r²SCAN run on Ca3Ir (space group #62) finished: B0 = 37 GPa